{"compound": "AlB2-type NbB2", "space_group": "P6/mmm", "method": "TM", "density of electronic states g(E) within roughly 0.2 eV on either side of the Fermi level [states/eV per atom]": 0.340, "mean Fermi velocity ⟨v_F⟩ [10⁵ m/s]": 8.261}
{"compound": "Cd4SSe2Te", "space_group": "P4/mmm", "method": "DFT (LDA)", "density of electronic states g(E) within roughly 0.2 eV on either side of the Fermi level [states/eV per atom]": 0.300}
{"compound": "Mg2Al", "space_group": "Cmcm", "method": "OFR2", "remark": "doubtful", "density of electronic states g(E) within roughly 0.2 eV on either side of the Fermi level [states/eV per atom]": 0.460}
{"compound": "TlHgBr3", "space_group": "Pm-3m", "method": "LDA (VWN)", "density of electronic states g(E) within roughly 0.2 eV on either side of the Fermi level [states/eV per atom]": 0.175}
{"compound": "WIr8", "space_group": "I4/mmm", "method": "DFT (PBEsol)", "density of electronic states g(E) within roughly 0.2 eV on either side of the Fermi level [states/eV per atom]": 0.760, "arithmetic mean of the Voigt and Reuss shear moduli [GPa]": 236.8, "modulus of elasticity (Hill average) [GPa]": 588.3, "second-order elastic constant C11 [GPa]": 717.9, "second-order elastic constant C12 [GPa]": 155.4, "second-order elastic constant C13 [GPa]": 263.0}
{"compound": "ordered AlTe0.5S0.5", "space_group": "P4/mmm", "method": "DFT (PBEsol)", "density of electronic states g(E) within roughly 0.2 eV on either side of the Fermi level [states/eV per atom]": 0.348, "mean Fermi velocity ⟨v_F⟩ [10⁵ m/s]": 8.457}
{"compound": "HfPt3Si4", "space_group": "Pm", "method": "SOGGA", "density of electronic states g(E) within roughly 0.2 eV on either side of the Fermi level [states/eV per atom]": 0.346}
{"compound": "Cu2HgGeSeTe3", "space_group": "Cm", "system": "+2.4% (001) biaxial strain, out-of-plane dimension fixed", "method": "WC", "density of electronic states g(E) within roughly 0.2 eV on either side of the Fermi level [states/eV per atom]": 0.079}
{"compound": "TaW2B4", "space_group": "Immm", "method": "DFT (LDA)", "density of electronic states g(E) within roughly 0.2 eV on either side of the Fermi level [states/eV per atom]": 0.298}
{"compound": "RhPdIn2", "space_group": "Fm-3m", "method": "DFT (r2SCAN)", "density of electronic states g(E) within roughly 0.2 eV on either side of the Fermi level [states/eV per atom]": 0.490, "mean Fermi velocity ⟨v_F⟩ [10⁵ m/s]": 7.090, "arithmetic mean of the Voigt and Reuss shear moduli [GPa]": 29.70, "modulus of elasticity (Hill average) [GPa]": 83.64, "ΔE relative to P4/mmm (form 1) [meV per atom]": 4.41, "Poisson's ratio (Hill)": 0.408}
{"compound": "InAuSb", "space_group": "F-43m", "method": "hybrid DFT (HSE06)", "density of electronic states g(E) within roughly 0.2 eV on either side of the Fermi level [states/eV per atom]": 0.479, "mean Fermi velocity ⟨v_F⟩ [10⁵ m/s]": 9.240}
{"compound": "Ag2Sb2SeS5", "space_group": "Cm", "system": "at 3 GPa", "method": "DFT (PBEsol)", "density of electronic states g(E) within roughly 0.2 eV on either side of the Fermi level [states/eV per atom]": 0.487}
{"compound": "Mo3IrN", "space_group": "Pm-3m", "method": "r2SCAN-L", "density of electronic states g(E) within roughly 0.2 eV on either side of the Fermi level [states/eV per atom]": 0.930}
{"compound": "W2Ru5Cu", "space_group": "Amm2", "method": "DFT (r2SCAN)", "density of electronic states g(E) within roughly 0.2 eV on either side of the Fermi level [states/eV per atom]": 0.754, "arithmetic mean of the Voigt and Reuss shear moduli [GPa]": 148.8, "modulus of elasticity (Hill average) [GPa]": 385.6, "Poisson's ratio (Hill)": 0.295, "longitudinal sound velocity v_l (polycrystalline) [km s⁻¹]": 6.036, "polycrystalline transverse sound velocity [km s⁻¹]": 3.252}
{"compound": "TiMn2Al", "space_group": "P4/mmm", "method": "DFT (PBEsol)", "density of electronic states g(E) within roughly 0.2 eV on either side of the Fermi level [states/eV per atom]": 0.600, "mean Fermi velocity ⟨v_F⟩ [10⁵ m/s]": 2.299, "spin polarization ratio near the Fermi energy [%]": -59.30, "maximum site-projected spin moment [μB]": 1.733, "MAE (positive for easy axis) [meV per atom]": 0.112, "MAE per unit volume (positive for easy-axis anisotropy) [MJ/m³]": 1.405}
{"compound": "Fe5Si", "space_group": "P-62m", "system": "+1% (0001) biaxial strain, out-of-plane dimension fixed", "method": "DFT (PBEsol)", "density of electronic states g(E) within roughly 0.2 eV on either side of the Fermi level [states/eV per atom]": 1.166, "spin polarization ratio near the Fermi energy [%]": 18.60, "maximum site-projected spin moment [μB]": 0.990, "MAE (positive for easy axis) [meV per atom]": -0.002, "MAE per unit volume (positive for easy-axis anisotropy) [MJ/m³]": -0.033, "orbital part of the moment on the most strongly magnetic element [μB]": 0.025}